formula & symmetry & case & method & result \\
\hline
cubic NiSi$_2$ & Fm$\bar{3}$m & N bound to the Si vacancy, 3 Si and 1 Ni around the nitrogen atom & r²SCAN & shortest N-Si interatomic distance 1.74 angstrom; shortest N-Ni interatomic distance 1.91 angstrom; N distance to the closest unrelaxed Ni site (occupied sites only) 1.45 angstrom; distance from N to the nearest Si vacancy 2.3 angstrom \\
hexagonal Ti$_5$Si$_3$ & P6$_3$/mcm & interstitial nitrogen ($\mathrm{N_{i}}$) diffusion, rate-limiting transition state for 3D diffusion, N with 2 Si and 3 Ti neighbors & r²SCAN & shortest N-Si interatomic distance 1.77 angstrom; shortest N-Ti interatomic distance 1.93 angstrom; distance from N to the nearest ideal Si lattice site 1.28 angstrom; nitrogen hopping distance 1.67 angstrom \\